Computed values

According to MEAM (force field), alpha-aluminum (111) (21.0 Å thin film) has a surface energy of 0.63 J/m². Measurements on Al (Fm-3m) find a mean surface energy of 1.14 J/m² (in ultra high vacuum or helium). According to PBEsol, a 2D sheet of germanium(II) oxide (GeO) has a hole mass (harmonic mean over directions) of 2.121 m_e. At the LDA level, zirconium mononitride (ZrN) (space group P6_3/mmc) (remark: doubtful) shows a mean Fermi velocity of 4.802 10⁵ m/s. At the PBEsol level, a 2D sheet of In12TeSe10S shows a mean distance to the nearest neighbour of 2.625 Å, a height between the outermost atoms of 5.628 Å, a lattice constant a of 6.914 Å, a lattice constant b of 11.99 Å, a mean distance from S to its 3 nearest neighbours of 2.528 Å and a mean distance from Te to its 3 nearest neighbours of 2.806 Å.